Computed values

| formula | space group | case | theory | remark | result |
|---|---|---|---|---|---|
| hexagonal TaVN2 | #187 | neutral carbon at an interstitial site (C_{i}), supercell size: 36 atoms | PBEsol | doubtful: the average over energy may be far from the value at the Fermi level itself, and can even change the other way | DOS within ~0.4 eV of E_F 0.191 states/eV per atom |
| cubic CaRh2 | #227 | palladium dopant on a rhodium site (PdRh), substituted fraction x = 1/16 | PBE | - | energy of substitution -0.45 eV |
| trigonal Cd3SSe2 | #164 | (11-20)-oriented surface, 5.9 Å thick layer | PBEsol | - | workfunction 5.00 eV |
| ScGe2SbSe5 | P3m1 | - | rev-vdW-DF2 | - | mean atomic volume 24.1 Å³/atom |
| trigonal SnGe2SeTe2 | #156 | neutral selenium vacancy (VSe), 24-atom supercell, referenced to the pure elements | PET-OMat-S (machine-learned potential) | - | formation energy E_f 2.09 eV |
| orthorhombic Ti2N2ClBr | #25 | - | PBE+D3(BJ) | - | mean atomic volume 17.3 Å³/atom |
| hexagonal ScTaInC | #187 | - | PBEsol | - | lattice parameter along the a axis 3.202 Å; c-axis lattice parameter 14.69 Å |
| TiAl | P-6m2 | (11-20) surface, 10.0 Å film | r2SCAN | doubtful: it includes the strain energy of another functional's geometry | specific surface energy 1.56 J/m^2 |